First-principles data

lanthanum(III) hydride (Fm-3m) | DFT (PBE) | formation enthalpy -0.57 eV/atom
orthorhombic TiNiSi (Pnma) | SevenNet-0 (machine-learned potential) | formation enthalpy -0.88 eV/atom
HfWO4 (P4/mmm) | DFT-LDA (remark: doubtful: it includes the strain energy of another functional's geometry) | formation enthalpy -2.89 eV/atom
Ga4Al2P3N3 (C222) | r2SCAN meta-GGA | formation enthalpy -0.59 eV/atom
Sn2HfGeN4 (Cm) | r2SCAN meta-GGA (remark: doubtful: it includes the strain energy of another functional's geometry) | formation enthalpy -0.47 eV/atom
Ta3MoS8, 2D form | MACE-MPA-0 (machine-learned potential) | formation enthalpy -1.01 eV/atom
Al2Sc3N5 (Immm) | PET-OMat-S+D3(BJ) (machine-learned potential) | formation enthalpy -1.77 eV/atom
InGaSSe (R3m), 2D form, 1-layer | SevenNet-0+D3(BJ) (machine-learned potential) | formation enthalpy -0.52 eV/atom
TaSnS4 (P2/m), 2D form, 1-layer | DFT-LDA | formation enthalpy -0.75 eV/atom
Sb6SSe4Te4 (Cm) | PET-MAD-S 1.6+D3(BJ) (machine-learned potential) | formation enthalpy -0.24 eV/atom
InGa3Al3P7 (Cm) | PET-MAD-S 1.6+D3(BJ) (machine-learned potential) | formation enthalpy -0.57 eV/atom
cesium strontium chloride (Cmcm) | PBE+D3 (remark: doubtful: it includes the strain energy of another functional's geometry) | formation enthalpy -2.64 eV/atom
CuAu7 (Fm-3m) | DFT-LDA | formation enthalpy 0.00 eV/atom
zincblende aluminum monophosphide (F-43m) | DFT-LDA | formation enthalpy -0.61 eV/atom [experiment: formation enthalpy = -39.8 kcal/mol (298 K)]
Ga2Al4As3Sb3 (Pm) | PBE+D3(BJ) | formation enthalpy -0.19 eV/atom
β-Ge3N4 (P63/m) | DFT-LDA (remark: doubtful: it includes the strain energy of another functional's geometry) | formation enthalpy -0.31 eV/atom [experiment: Ge3N4 (phase not stated): formation enthalpy = -15.7 kcal/mol (298 K)]
InGa4Al3Sb8 (Pm) | DFT (PBEsol) | formation enthalpy -0.11 eV/atom
Pt2CuAl6 (P-3m1) | MS2 (remark: doubtful: it includes the strain energy of another functional's geometry) | formation enthalpy -0.61 eV/atom
hexagonal GaTe (P63/mmc), sheet, 1 layer | DFT (PBE) (remark: doubtful: it includes the strain energy of another functional's geometry) | formation enthalpy -0.35 eV/atom
NaLiI6O16 (P-4) | SevenNet-0 (machine-learned potential) | formation enthalpy -0.64 eV/atom
CdHgZn2S4 (Cm) | r2SCAN meta-GGA (remark: doubtful: it includes the strain energy of another functional's geometry) | formation enthalpy -0.70 eV/atom
TaMo2S5Se (Cm) | optB88-vdW (remark: doubtful: it includes the strain energy of another functional's geometry) | formation enthalpy -1.05 eV/atom
YAg2Au2In (Imm2) | DFT-LDA | formation enthalpy -0.42 eV/atom
SrCu2O3 (Cmmm) | DFT-LDA (remark: doubtful: it includes the strain energy of another functional's geometry) | formation enthalpy -1.61 eV/atom
rutile tin(IV) oxide (P42/mnm) | DFT (PBEsol) | formation enthalpy -1.78 eV/atom [experiment: formation enthalpy = -580.7 kJ/mol (tetragonal, 298 K)]
Hf4Zr3ScSi4Ge4 (Cm) | DFT-LDA (remark: doubtful: it includes the strain energy of another functional's geometry) | formation enthalpy -0.89 eV/atom
Bi2SSeTe (R3m), 2D form, 1-layer | PBE+D3(BJ) | formation enthalpy -0.31 eV/atom
orthorhombic NaO4Cl (Cmcm) | MACE-MPA-0 (machine-learned potential) | formation enthalpy -0.75 eV/atom [experiment: formation enthalpy = -383.3 kJ/mol (298 K)]
Sb2SeTe2 (R3m), 2D form, 1-layer | r2SCAN+D4 (remark: doubtful: it includes the strain energy of another functional's geometry) | formation enthalpy -0.11 eV/atom
GeSn5N8 (Pm) | DFT (PBEsol) (remark: doubtful) | formation enthalpy 0.19 eV/atom
CsK3Hg4Sb4 (P2/m) | DFT (PBEsol) (remark: doubtful: it includes the strain energy of another functional's geometry) | formation enthalpy -0.36 eV/atom
YScN2 (C2/m) | PET-MAD-S 1.6 (machine-learned potential) | formation enthalpy -2.05 eV/atom